DFT results

CoC4N2H4F2 in Cmmm; SOGGA11 (remark: not the ground state); largest spin moment on one atom: 2.710 μB
AuCuFe2O4 in P-6m2; HSE12; largest spin moment on one atom: 4.256 μB
Na2MnSnO4 in P2/m, spins alternating (100) planes; GGA-PBEsol; largest spin moment on one atom: 4.360 μB; energy relative to the ferromagnetic start: -9.86 meV per Mn atom
CrMgF5 in C2/c, ↑↑↓↓; GGA-PBEsol; largest spin moment on one atom: 2.781 μB; energy relative to the parallel start: 1.873 meV per Cr atom
Ba2UMnS6 in Fm-3m, +1% uniaxial strain along [110]; HSE; largest spin moment on one atom: 4.222 μB
InNiTlF6 in P312; HSE; largest spin moment on one atom: 1.790 μB
AlCuF6 in R-3; GGA-PBEsol; largest spin moment on one atom: 1.144 μB
BiAgCuF8 in Cm, -2.25% uniaxial strain parallel to [100]; r²SCAN; largest spin moment on one atom: 0.772 μB
ZrVS3Se in Pm; HISS (remark: doubtful: the run may have ended in a false, metastable or unconverged electronic or spin state); largest spin moment on one atom: 1.715 μB
LiY2RuO6 in C2/m; PBEsol+SOC; largest spin moment on one atom: 1.918 μB; largest orbital moment on one atom, in size: 0.028 μB
OsRb4O4 in C2/m; LDA; largest spin moment on one atom: 1.239 μB
VTi3O8 in Pm; HSE; largest spin moment on one atom: 0.969 μB